First-principles data

We ran PBE+D3(BJ) on In3Sb3SeTe2S6 in Cm, no. 8 and found that its energy relative to the composition-weighted average of In3Sb3SeTe8 and In3Sb3SeS8 in their Cm forms is 18.98 meV/atom.